First-principles data

Q: What does BEEF-vdW give for tetragonal Au5NiAs in P4/mmm?
A: The calculated electronic band gap is 0.00 eV.

Q: What does LDA give for monoclinic gold(III) chloride in P21/c?
A: The calculated electronic band gap is 0.85 eV.

Q: What does TASK give for Al2S3 in Imm2?
A: The calculated electronic band gap is 3.36 eV.
Experiment gives Al2S3 (wurtzite) a band gap of 4.1 eV (298 K).

Q: What does HSE06 give for orthorhombic CGeSi3 in Imm2?
A: The calculated electronic band gap is 0.00 eV.

Q: What does HSE06 give for orthorhombic BaGeBi2 in Cmcm?
A: The calculated electronic band gap is 0.00 eV.

Task: estimate the rev-vdW-DF2 result for CO2-III in Cmce (-2.4% uniaxial strain along [100]).
Answer: calculated electronic band gap 6.38 eV

Task: estimate the HISS result for monoclinic C20H8Cl4N2 in P21/c (at p = 1 GPa).
Answer: calculated electronic band gap 0.93 eV

Task: estimate the r²SCAN result for CoNi4Pd3 in Cmmm.
Answer: calculated electronic band gap 0.00 eV